Task: estimate the r2SCAN+rVV10 result for CsSnS3 (P-1, #2).
Answer: formation energy per atom -0.88 eV atom⁻¹

Task: estimate the HSE06 result for CsAgSc2S4 (R-3m, #166).
Answer: theoretical Eg^dir 2.87 eV